formula	symmetry	functional	result
Tl$_2$BaTa$_2$O$_7$	I4/mmm	r2SCAN shifted to the HSE06 gap	refractive index for 589 nm light polarised normal to the c axis 2.30; n$_c$(589 nm) 2.31
Na$_2$CaPbBr$_6$	R3	r2SCAN+rVV10 shifted to the HSE06 gap	refractive index for 589 nm light polarised normal to the c axis 1.94; n$_c$(589 nm) 1.92
Ba$_2$CaBi$_2$	P$\bar{3}$m1	r2SCAN shifted to the HSE06 gap + spin-orbit coupling	refractive index for 589 nm light polarised normal to the c axis 3.53; n$_c$(589 nm) 3.58
Na$_4$SeO$_5$	I4	r2SCAN shifted to the HSE06 gap	refractive index for 589 nm light polarised normal to the c axis 1.75; n$_c$(589 nm) 1.61
KGaThCl6	P-31c	r2SCAN+rVV10 shifted to the HSE06 gap	refractive index for 589 nm light polarised normal to the c axis 1.82; n$_c$(589 nm) 1.78
Rb$_3$Tm$_2$BiS$_6$	C2/m	r2SCAN+rVV10 shifted to the HSE06 gap	refractive index along c* at a wavelength of 589 nm 2.33; index of refraction along b at a wavelength of 589 nm 2.50; refractive index along the a axis at 589 nm 2.50
C$_8$H$_7$N$_3$O$_4$	P$\bar{1}$	r2SCAN+rVV10 shifted to the HSE06 gap	real part of the refractive index at 589 nm with the electric field 41° off the b axis 1.47; principal index of refraction at λ = 589 nm with vibration direction 45° from c 2.01; refractive index at 589 nm for light polarized at 38° to a 2.04
C11H18N6	P-1	r2SCAN+rVV10 shifted to the HSE06 gap	refractive index at 589 nm for light polarized at 37° to a 1.66; principal index of refraction at λ = 589 nm with vibration direction 53° from c 1.67; real part of the refractive index at 589 nm with the electric field 33° off the b axis 1.78
Ba3GeP4	Pnma	r2SCAN+rVV10 shifted to the HSE06 gap	refractive index along the a axis at 589 nm 3.96; index of refraction along b at a wavelength of 589 nm 2.89; n$_c$(589 nm) 3.38
KCu(SO$_4$)$_2$	C2/m	r2SCAN shifted to the HSE06 gap	principal index of refraction at λ = 589 nm with vibration direction 11° from c 1.62; refractive index at 589 nm for light polarized at 41° to a 3.92; index of refraction along b at a wavelength of 589 nm 4.62
TlLaTeS	R$\bar{3}$m	r2SCAN shifted to the HSE06 gap + spin-orbit coupling	refractive index for 589 nm light polarised normal to the c axis 3.58; n$_c$(589 nm) 3.75
CaInPuCl$_6$	P$\bar{3}$1c	r2SCAN+rVV10 shifted to the HSE06 gap	refractive index for 589 nm light polarised normal to the c axis 1.77; n$_c$(589 nm) 1.74